Relaxed structures from a DFT study of a free-standing (111) film of 5 cation layers cut from polar orthorhombic (Pca21) ZrO2; polar axis c, with 1 × (3 O replaced by 2 N) on each face per 46 Å² cell

They can include metastable forms, forms that only their symmetry keeps from distorting, and reference structures, such as a clean host or a free molecule. Many lattices were held, and may come from another functional. Learned potentials proposed many of the starting structures, and made any amorphous part.

A film (4 N, 34 O and 20 Zr atoms), relaxed in r2SCAN+rVV10:
58
Lattice="7.1749 0 0 3.5716 6.3778 0 0 0 27.8" pbc="T T F"
O 8.764 5.676 7.01
O 3.516 2.552 7.232
N 7.002 2.48 7.478
O 5.193 4.979 7.71
Zr 3.215 4.719 7.841
Zr 5.262 1.395 7.971
Zr 1.744 1.819 8.124
Zr 7.168 4.575 8.074
O 3.439 0.302 8.744
N 8.999 3.691 8.911
O 6.65 0.092 9.04
O 4.842 2.151 9.824
O 1.541 1.435 10.136
O 6.935 4.486 10.211
Zr 3.428 0.43 10.816
O 3.424 4.501 10.896
Zr 8.793 3.381 11.041
Zr 7.156 0.236 11.105
Zr 5.284 3.638 11.139
O 8.732 6.354 11.693
O 6.952 2.263 11.764
O 5.429 5.806 11.769
O 3.084 2.134 12.046
O 8.272 4.054 12.953
O 5.153 3.53 13.131
O 7.161 0.183 13.333
O 3.395 0.129 13.932
Zr 7.041 2.477 13.912
Zr 8.928 5.713 13.968
Zr 3.559 2.262 14.132
Zr 5.234 5.465 14.091
O 5.408 1.438 14.704
O 3.327 4.298 14.672
O 1.598 2.018 14.763
O 6.508 4.093 15.139
O 8.752 5.547 16.041
O 4.7 6.037 15.993
O 3.609 2.242 16.348
Zr 3.432 4.487 16.797
O 6.965 2.121 16.927
Zr 5.245 1.055 17.056
Zr 1.777 1.366 17.083
Zr 7.115 4.3 17.146
O 6.922 6.339 17.603
O 8.997 3.498 17.711
O 5.065 3.96 17.837
O 10.152 6.015 18.174
O 4.86 1.536 19.009
N 1.661 1.265 19.156
N 7.105 4.354 19.274
Zr 6.959 6.325 19.758
Zr 8.656 3.141 19.906
Zr 5.295 3.407 19.897
Zr 6.993 0.207 20.098
O 3.347 3.444 20.502
O 5.106 5.492 20.625
O 6.874 2.2 20.79
O 8.746 5.982 20.774

A film (4 N, 34 O and 20 Zr atoms), relaxed in r2SCAN+rVV10:
58
Lattice="7.1749 0 0 3.5716 6.3778 0 0 0 27.6" pbc="T T F"
N 5.193 5.837 6.986
O 8.781 5.125 7.153
N 3.343 2.623 7.269
O 7.085 2.611 7.328
Zr 1.662 1.447 7.728
Zr 6.888 4.819 7.745
Zr 3.522 4.768 7.777
Zr 5.116 1.832 8.02
O 5.251 3.809 8.636
O 3.546 0.345 8.685
O 6.775 0.328 8.742
O 1.6 1.811 9.797
O 7.209 4.51 10.038
O 5.033 1.824 10.084
O 3.32 4.436 10.151
Zr 7.032 0.443 10.73
Zr 3.468 0.482 10.732
Zr 5.372 3.749 10.767
Zr 8.828 3.56 10.964
O 5.256 5.888 11.215
O 8.807 6.073 11.505
O 6.995 2.353 11.618
O 3.069 2.2 11.888
O 5.139 3.705 12.827
O 8.412 3.965 12.923
O 7.169 0.229 13.142
O 3.389 0.105 13.463
Zr 7.032 2.503 13.729
Zr 8.945 5.77 13.756
Zr 3.504 2.343 13.9
Zr 5.209 5.532 13.9
O 5.328 1.5 14.433
O 3.344 4.337 14.516
O 1.598 1.916 14.569
O 6.506 4.133 14.93
O 8.737 5.62 15.835
O 4.748 6.016 15.84
O 3.576 2.26 16.165
Zr 3.414 4.513 16.619
O 6.947 2.137 16.668
Zr 5.214 1.106 16.873
Zr 1.755 1.389 16.89
Zr 7.076 4.34 16.941
O 6.914 6.37 17.432
O 8.954 3.538 17.505
O 5.045 3.938 17.645
O 10.155 6.05 17.976
O 4.875 1.542 18.841
N 1.641 1.304 18.967
N 7.072 4.378 19.079
Zr 6.936 6.346 19.573
Zr 8.634 3.179 19.717
Zr 5.278 3.43 19.718
Zr 6.968 0.245 19.902
O 3.331 3.45 20.313
O 5.078 5.52 20.429
O 6.859 2.234 20.614
O 8.734 5.968 20.571

A film (4 N, 34 O and 20 Zr atoms), relaxed in r2SCAN+rVV10:
58
Lattice="7.1749 0 0 3.5716 6.3778 0 0 0 27.8" pbc="T T F"
O 8.751 5.689 6.984
O 3.501 2.553 7.208
N 6.984 2.487 7.443
O 5.18 4.975 7.673
Zr 3.202 4.728 7.817
Zr 5.245 1.401 7.932
Zr 7.153 4.582 8.043
Zr 1.722 1.824 8.099
O 3.419 0.304 8.718
N 8.978 3.7 8.875
O 6.659 0.107 8.999
O 4.837 2.142 9.797
O 1.531 1.455 10.115
O 6.918 4.482 10.183
Zr 3.42 0.439 10.788
O 3.425 4.503 10.825
Zr 8.787 3.401 11.011
Zr 7.138 0.237 11.066
Zr 5.269 3.636 11.103
O 8.725 6.329 11.638
O 6.938 2.264 11.739
O 5.409 5.817 11.729
O 3.094 2.15 12.014
O 8.305 4.044 12.935
O 5.14 3.556 13.103
O 7.138 0.163 13.31
O 3.386 0.133 13.865
Zr 7.03 2.465 13.862
Zr 5.226 5.471 14.03
Zr 8.9 5.72 13.989
Zr 3.541 2.27 14.106
O 5.386 1.467 14.631
O 1.574 1.976 14.743
O 3.318 4.296 14.696
O 6.577 4.11 15.075
O 4.792 5.995 15.953
O 8.724 5.598 16.064
O 3.54 2.184 16.333
Zr 3.44 4.501 16.809
O 6.993 2.151 16.872
Zr 1.729 1.348 17.017
Zr 7.1 4.292 17.055
Zr 5.227 1.122 17.169
O 6.842 6.303 17.651
O 8.974 3.578 17.751
O 5.078 3.81 17.773
O 10.391 6.131 18.054
O 1.742 1.375 19.105
N 4.946 1.359 19.151
O 7.027 4.355 19.203
Zr 6.93 6.345 19.723
Zr 5.267 3.294 19.972
Zr 8.651 3.288 20.044
Zr 6.857 0.322 20.058
O 5.049 5.537 20.456
O 8.799 5.493 20.596
O 3.366 3.111 20.682
N 6.967 2.28 20.816

A film (4 N, 34 O and 20 Zr atoms), relaxed in r2SCAN+rVV10:
58
Lattice="7.1749 0 0 3.5716 6.3778 0 0 0 27.5" pbc="T T F"
O 8.872 4.772 7.024
O 5.174 5.749 7.013
O 7.133 2.468 7.153
O 3.367 2.552 7.181
Zr 1.679 1.375 7.686
Zr 3.51 4.686 7.838
Zr 7.019 4.658 7.78
Zr 5.242 1.704 7.919
O 3.69 0.288 8.331
O 5.275 3.675 8.407
O 6.741 0.242 8.556
N 1.69 1.602 9.654
N 7.279 4.485 9.841
O 5.069 1.753 9.901
O 3.385 4.377 9.96
Zr 3.5 0.372 10.5
Zr 5.499 3.664 10.65
Zr 7.152 0.369 10.693
Zr 8.872 3.406 10.834
O 5.329 5.753 11.218
O 8.879 6.113 11.412
O 7.049 2.28 11.477
O 3.143 2.09 11.775
O 5.238 3.566 12.693
O 8.42 3.923 12.765
O 7.263 0.196 12.985
O 3.454 0.043 13.444
Zr 7.1 2.438 13.632
Zr 9.019 5.71 13.631
Zr 5.286 5.422 13.706
Zr 3.605 2.245 13.776
O 5.421 1.416 14.313
O 3.417 4.268 14.319
O 1.666 1.924 14.495
O 6.549 4.054 14.816
O 4.79 5.961 15.616
O 8.821 5.503 15.712
O 3.633 2.235 16.028
Zr 3.503 4.452 16.45
O 7.04 2.108 16.587
Zr 1.815 1.306 16.678
Zr 5.246 1.03 16.846
Zr 7.16 4.292 16.783
N 6.921 6.303 17.325
O 9.056 3.562 17.512
O 5.105 3.834 17.543
O 10.423 6.066 17.741
O 1.728 1.342 18.835
N 5.065 1.339 18.874
O 7.077 4.315 18.962
Zr 3.396 0.005 19.323
Zr 5.295 3.301 19.602
Zr 6.932 0.256 19.675
Zr 8.758 3.294 19.68
O 5.032 5.467 20.125
O 8.975 5.398 20.236
O 3.429 3.045 20.363
O 7.051 2.273 20.487

A film (4 N, 34 O and 20 Zr atoms), relaxed in r2SCAN+rVV10:
58
Lattice="7.1749 0 0 3.5716 6.3778 0 0 0 27.7" pbc="T T F"
N 5.29 5.734 7.017
O 8.877 4.906 7.16
O 7.155 2.532 7.294
O 3.395 2.473 7.395
Zr 1.626 1.291 7.809
Zr 6.984 4.704 7.792
Zr 3.602 4.747 7.876
Zr 5.28 1.677 8.114
O 5.321 3.675 8.637
O 3.676 0.233 8.715
N 6.902 0.291 8.714
O 1.775 1.733 9.845
O 7.286 4.38 10.034
O 5.129 1.729 10.149
O 3.427 4.341 10.182
Zr 7.094 0.345 10.735
Zr 3.535 0.413 10.777
Zr 5.463 3.666 10.802
Zr 8.914 3.496 11.031
O 5.349 5.791 11.27
O 8.88 5.933 11.516
O 7.108 2.271 11.644
O 3.168 2.135 11.936
O 5.255 3.608 12.857
O 8.507 3.87 12.989
O 7.24 0.155 13.204
O 3.472 0.024 13.479
Zr 7.106 2.405 13.758
Zr 9.022 5.695 13.826
Zr 5.293 5.439 13.893
Zr 3.58 2.26 13.952
O 5.394 1.431 14.455
O 3.443 4.252 14.538
O 1.672 1.822 14.645
O 6.62 4.058 14.964
O 4.858 5.906 15.832
O 8.847 5.531 15.894
O 3.617 2.216 16.214
Zr 3.508 4.441 16.648
O 7.053 2.093 16.751
Zr 1.817 1.281 16.867
Zr 7.154 4.289 16.948
Zr 5.25 1.049 17.042
N 6.945 6.292 17.522
O 9.05 3.564 17.689
O 5.117 3.789 17.721
O 10.451 6.067 17.929
O 1.742 1.336 19.021
N 5.083 1.329 19.071
O 7.079 4.297 19.147
Zr 6.986 6.362 19.515
Zr 5.309 3.288 19.797
Zr 6.949 0.247 19.865
Zr 8.764 3.284 19.861
O 5.048 5.46 20.315
O 8.98 5.389 20.416
O 3.437 3.047 20.545
O 7.066 2.26 20.683
